First-principles data

Calculations on the In<sub>2</sub>Y<sub>6</sub>C(111) surface (Fm-3m) (22.4 Å thick layer) with GGA-PBEsol yield a surface energy σ of 1.08 J/m^2. With GGA-PBEsol, we obtain for the Ga<sub>2</sub>Co<sub>3</sub>V(110) surface (P4/mmm) (11.4 Å thick layer) a surface energy σ of 2.12 J/m^2. Calculations on the CuPt(110) surface (Pmc2<sub>1</sub>) (4.5 Å thick layer) with GGA-PBEsol yield a surface energy σ of 1.79 J/m^2. With HISS, we obtain for the triiron aluminide(100) surface (I4/mmm) (10.0 Å thick layer) (remark: doubtful: it includes the strain energy of another functional's geometry) a surface energy σ of 1.56 J/m^2. Calculations on the Mo<sub>4</sub>Sc<sub>3</sub>(101) surface (I4/mmm) (9.4 Å thick layer) with r²SCAN yield a surface energy σ of 2.17 J/m^2. With WC, we obtain for the (10-11) surface of Mg6PtAg2 (P-3m1) (14.7 Å film) (remark: doubtful: it includes the strain energy of another functional's geometry) a surface energy σ of 1.05 J/m^2. Calculations on the AgAuPd(100) surface (C2) (6.9 Å thick layer) with BEEF-vdW (remark: doubtful: it includes the strain energy of another functional's geometry) yield a surface energy σ of 0.91 J/m^2. Calculations on the ZnCaP(001) surface (C2/m) (12.5 Å thick layer) with r²SCAN yield a surface energy σ of 0.56 J/m^2. With SG4, we obtain for the B-tantalum pentoxide(001) surface (C2/c) (8.0 Å thick layer) (remark: doubtful: it includes the strain energy of another functional's geometry) a surface energy σ of 1.55 J/m^2. With rMS-RPBEl, we obtain for the Ag<sub>5</sub>Se(10-10) surface (P-62m) (8.7 Å thick layer) (remark: doubtful: it includes the strain energy of another functional's geometry) a surface energy σ of 0.54 J/m^2. Calculations on the perovskite IrSrO<sub>3</sub>(100) surface (Pnma) (5.6 Å thick layer) with HSE (remark: doubtful: it includes the strain energy of another functional's geometry) yield a surface energy σ of 1.15 J/m^2. Calculations on the ordered Rb<sub>0.5</sub>Li<sub>0.5</sub>Cl(100) surface (Cmcm) (10.2 Å thick layer) with r²SCAN+D4+SOC (remark: doubtful: it includes the strain energy of another functional's geometry) yield a surface energy σ of 0.31 J/m^2.